DFT results

| Crystal | Symmetry | Case | Functional | Energy in RPBE above the lower structure in its try's report [meV per atom] |
|---|---|---|---|---|
| monocalcium aluminate (CaAl2O4) | P21, #4 | compare: structure | RPBE against the same structure relaxed again | -52 |
| YNiSi | Pnma | compare: structure | RPBE against the same structure relaxed again | 2 |
| Au2 Ba1 Zn3 | C2/m, #12 | compare: structure | RPBE against the same structure relaxed again | 31 |